Simulation summary

formula  case  functional  remark  quadrupole coupling C_Q of ¹¹⁵In [MHz]  field-gradient asymmetry η
low-density amorphous structure of InGaZnO4 at 5.53 grams per cubic centimetre  In atom (bonded to 5 O; to 6 O without the defect; 2.27 Å from the defect) at an O vacancy (charge 0; the missing O was bonded to 2 In, 1 Ga and 1 Zn; nearest metals Zn at 1.5 Å, Ga at 1.6 Å, In at 2.3 Å, In at 2.6 Å and Zn at 3.8 Å)  DFT-r2SCAN  such values missed their lab check, which had only other elements; a learned potential made the glass  132  0.71